Simulation summary

rev-vdW-DF2 gives Ge substituting for Sb in Zr5RuSb3 [P63/mcm] (1 in 12) a DOS near E_F (about ±0.4 eV) of 0.704 states/eV per atom.